DFT results

m-zirconium oxide, La dopant on a Zr site, charge +1, spin 1, about C1 symmetry, nucleus: Zr with 7 O at 2.01 to 2.35 Å, 2.13 Å from the atom with the most spin by PBEsol on HSE06 geometries (remark: a lower, rearranged state exists; the isotropic part lacks core polarization) => Zr-91 spin-dipolar hyperfine constant A_dip (A∥ = A_iso + 2A_dip) -0.77 MHz
HfZrO4 (Pc), Ti on Hf's site, polar orthorhombic phase, Hf and Zr in alternate (001) planes, charge -1, spin 1/2, about C1 symmetry, nucleus: Zr with 7 O at 2.05 to 2.25 Å, 3.42 Å from the atom with the most spin by DD-PBE0 on HSE06 geometries (remark: hardly checked against measurements for such a metal; the isotropic part lacks core polarization) => Zr-91 spin-dipolar hyperfine constant A_dip (A∥ = A_iso + 2A_dip) 0.21 MHz